Computed values

Compound & Case & Theory & Remark & Mean energy of adsorption per adsorbed species at 3.8 nm⁻² (more negative = stronger binding, zero = unbound) [eV] & Mean energy of adsorption per adsorbed species at 4.4 nm⁻² (more negative = stronger binding, zero = unbound) [eV] \\
\hline
adlayer of dmbd on Ru(0001) & 1.59 nm² cell, dmbd: 2,3-dimethylbutadiene & optB88-vdW//rev-vdW-DF2 & not checked against measurements; a forced packing, past saturation & -1.03 & -0.41 \\